{"compound": "Hf4TiMo", "space_group": "Amm2", "method": "GGA-PBEsol", "density of states within about 0.2 eV of the Fermi level [states/eV per atom]": 1.236}
{"compound": "Ta4Rh", "space_group": "I4/m", "method": "GGA-PBEsol", "density of states within about 0.2 eV of the Fermi level [states/eV per atom]": 0.680}
{"compound": "A15 Cr3Pt", "system": "+2.25% biaxial strain in the (111) plane", "method": "rSCAN", "density of states within about 0.2 eV of the Fermi level [states/eV per atom]": 1.465}
{"compound": "TaAu3", "space_group": "P-6m2", "method": "GGA-PBEsol", "density of states within about 0.2 eV of the Fermi level [states/eV per atom]": 0.453, "mean Fermi velocity [10⁵ m/s]": 6.096, "shear modulus (Hill average) [GPa]": 38.58, "Young's modulus (Hill average) [GPa]": 108.1, "elastic constant C11 [GPa]": 224.6, "elastic constant C12 [GPa]": 166.5}